Simulation summary

Q: What does HSE06 give for La on Hf's site next to interstitial H in monoclinic HfO2 [P21/c] (charge +1, spin 1/2, about C1 symmetry, nucleus: Hf with 7 O at 2.02 to 2.47 Å, 2.05 Å from the atom with the most spin) (remark: the isotropic part lacks core polarization)?
A: The ¹⁷⁷Hf Fermi contact hyperfine interaction is -22.5 MHz and the b(¹⁷⁷Hf) in A∥ = a + 2b is -0.98 MHz.